At the r2SCAN+D4 level, Zn substituting for Hg in AgHg2AlTe4 in I-42m (1 in 8) (remark: doubtful: it includes the strain energy of another functional's geometry) shows a substitution energy E_sub of -0.70 eV.
At the HSE06 level, Ga substituting for B in AlB2-type MgB2 in P6/mmm (1 in 48) (remark: doubtful: it includes the strain energy of another functional's geometry) shows a substitution energy E_sub of 2.28 eV.
According to HSE06, a silicon atom occupying an aluminum lattice site (SiAl) (next to 5 Al) in tetragonal Al6 Ba1 Rh1 in P4/mmm (1 in 24) has a substitution energy E_sub of -0.54 eV.
At the MS1 level, Hf substituting for Sc in MgLaSc2Pd4 in R-3m (1 in 8) (remark: doubtful: it includes the strain energy of another functional's geometry) shows a substitution energy E_sub of 0.41 eV.
At the r2SCAN+D3(BJ)-ATM level, a germanium atom occupying an indium lattice site (GeIn) in orthorhombic In1 Pd2 Sb1 Ti2 in Fdd2 (1 in 4) (remark: doubtful: it includes the strain energy of another functional's geometry) shows a substitution energy E_sub of -0.03 eV.
According to SCAN+rVV10, a tungsten atom occupying a silicon lattice site (WSi) in ε-FeSi-type NiSi (1 in 16) (remark: doubtful: it includes the strain energy of another functional's geometry) has a substitution energy E_sub of 1.10 eV.
According to HSE06, a silicon atom occupying an arsenic lattice site (SiAs) in tetragonal As1 Ca2 K2 P1 in P4mm (1 in 4) (remark: doubtful: it includes the strain energy of another functional's geometry) has a substitution energy E_sub of 3.28 eV.
According to PBEsol, a silicon atom occupying a chromium lattice site (SiCr) in alpha-TiCr2 (1 in 16) has a substitution energy E_sub of -1.34 eV.
At the PET-OMat-S (machine-learned potential) level, a manganese atom occupying an iridium lattice site (MnIr) in monoclinic Ir1 Si2 Ti2 in C2/m (1 in 6) shows a substitution energy E_sub of 0.87 eV.
At the MACE-MPA-0 (machine-learned potential) level, a gadolinium atom occupying a niobium lattice site (GdNb) in L12 NbRu3 (1 in 8) shows a substitution energy E_sub of 1.31 eV.
At the SG4 level, a cadmium atom occupying a copper lattice site (CdCu) (next to 2 Co, 6 Cu and 6 Ti) in tetragonal Co1 Cu3 Ti4 in P4mm (1 in 12) (remark: doubtful: it includes the strain energy of another functional's geometry) shows a substitution energy E_sub of 0.54 eV.
According to PBEsol, a titanium atom occupying a hafnium lattice site (TiHf) in tetragonal Ga5 Hf1 Ru1 in P4/mmm (1 in 4) has a substitution energy E_sub of 0.31 eV.
According to PET-OMat-S (machine-learned potential), an indium atom occupying an aluminum lattice site (InAl) (next to 6 Ca and 3 Mg) in hexagonal Al1 Ca1 Mg1 in P-62m (1 in 9) has a substitution energy E_sub of -0.58 eV.
At the PBEsol level, an oxygen atom occupying a nitrogen lattice site (ON) (3-fold site) in orthorhombic N6 Sr1 in Fddd (1 in 36) shows a substitution energy E_sub of -0.48 eV.
At the r2SCAN+D3(BJ)-ATM level, Sn substituting for Sb (4-fold site) in Ba3Mg2Cu2Sb4 in P-3m1 (1 in 16) shows a substitution energy E_sub of 1.64 eV.
At the r2SCAN+rVV10 level, a tin atom occupying an aluminum lattice site (SnAl) (next to 7 Ag and 5 Al) in monoclinic Ag5 Al7 in P2/m (1 in 14) shows a substitution energy E_sub of 0.53 eV.
At the r2SCAN level, a gallium atom occupying a magnesium lattice site (GaMg) in tetragonal Cd1 Mg1 S1 Se1 in P4/mmm (1 in 8) (remark: doubtful: it includes the strain energy of another functional's geometry) shows a substitution energy E_sub of 2.73 eV.
According to r2SCAN, a phosphorus atom occupying a tellurium lattice site (PTe) (site 1 of 4) in triclinic Cd3 S1 Te2 in P1 (1 in 8) has a substitution energy E_sub of 1.59 eV.
At the PET-OMat-S (machine-learned potential) level, an antimony atom occupying a germanium lattice site (SbGe) in tetragonal Al2 Au1 Ba1 Ge1 in I4mm (1 in 5) shows a substitution energy E_sub of -0.06 eV.
At the MACE-MPA-0 (machine-learned potential) level, an oxygen atom occupying a sulfur lattice site (OS) in tetragonal Cu2 S4 Sn1 Zn1 in I-4 (1 in 16) shows a substitution energy E_sub of -0.82 eV.
At the HSE06 level, a gold atom occupying a rhodium lattice site (AuRh) (site 2 of 2) in monoclinic Nb1 Rh1 in P2/m (1 in 12) shows a substitution energy E_sub of 0.69 eV.
At the MACE-MPA-0 (machine-learned potential) level, an antimony atom occupying a silicon lattice site (SbSi) (site 2 of 2) in tetragonal Si4 Ti5 in P41212 (1 in 16) shows a substitution energy E_sub of 1.09 eV.
According to SevenNet-0 (machine-learned potential), a phosphorus atom occupying a nitrogen lattice site (PN) (next to 4 Hf, 1 Mo and 1 Ti) in orthorhombic Hf2 Mo1 N2 Ti1 in Amm2 (1 in 8) has a substitution energy E_sub of 2.23 eV.
At the LDA level, Si substituting for Sb in InSb in P3m1 (1 in 18) (remark: doubtful: it includes the strain energy of another functional's geometry) shows a substitution energy E_sub of 0.95 eV.
According to PET-OMAD-S (machine-learned potential), a bismuth atom occupying a zirconium lattice site (BiZr) (next to 6 N) in trigonal C1 Hf2 N3 Zr2 in P3m1 (1 in 8) has a substitution energy E_sub of 6.73 eV.
According to PBEsol, Cd substituting for Zn (site 2 of 3) in Sr2AuZn4Sn3 in C222 (1 in 12) has a substitution energy E_sub of 0.07 eV.
According to r2SCAN, an aluminum atom occupying a vanadium lattice site (Al_V) in monoclinic Mg1 O10 P2 V2 in C2/m (1 in 6) has a substitution energy E_sub of 0.80 eV.
According to MACE-MPA-0 (machine-learned potential), Bi substituting for Se in MgCdSe2 in P-4m2 (1 in 16) has a substitution energy E_sub of 2.54 eV.
At the MACE-MPA-0 (machine-learned potential) level, an indium atom occupying an aluminum lattice site (InAl) in tetragonal Al1 Cu1 I4 in I-4 (1 in 5) shows a substitution energy E_sub of 0.66 eV.
According to rev-vdW-DF2, a palladium atom occupying a platinum lattice site (PdPt) (site 1 of 2) in cubic Al16 Pt7 Ti6 in Fm-3m (1 in 7) has a substitution energy E_sub of 0.72 eV.
At the PBEsol level, an indium atom occupying a germanium lattice site (InGe) in monoclinic Cl3 Ge1 K1 in P21/m (1 in 6) shows a substitution energy E_sub of 0.30 eV.
According to AM05, a tin atom occupying a germanium lattice site (SnGe) in orthorhombic Ge1 Si7 in Pmn21 (1 in 4) (remark: doubtful: it includes the strain energy of another functional's geometry) has a substitution energy E_sub of 0.52 eV.